crystal; case; theory; remark; electronic energy of the doublet relative to the quartet [eV]
gaseous Ni(OH)(Me-amd)⁺; quartet, cation of: (N,N'-dimethylacetamidinato)(hydroxo)nickel; ωB97M-V//ωB97X-D3(BJ); "the doublet is spin-contaminated, so the true gap may differ much; a ground state's spin is unsure"; 0.06